SrCu2O2 in I41/amd; HSE06+D3; formation energy -1.45 eV per atom